Calculated properties

[r2SCAN+rVV10] C5H6N4O in P21, monoclinic: formation energy = -0.07 eV/atom
[r2SCAN+rVV10] Rb2GaBS4 in Fddd: electrons per atom (filled shells, S 3p) = 4.7, band centre from the valence band top (filled shells, S 3p) = -2.06 eV
[DFT (r2SCAN)] W3NiIr4 in I4/mmm, tetragonal: field gradient Vzz (Ni) = 0.32 ×10²¹ V/m², field gradient's asymmetry (Ni) = 0.00, quadrupole coupling size (Ni) = 1.27 MHz, highest NQR line (Ni) = 0.635 MHz
[r2SCAN+rVV10] Cs3Nb2I9 in P63/mmc, hexagonal: distance to the next valence band of its spin = 0.00 eV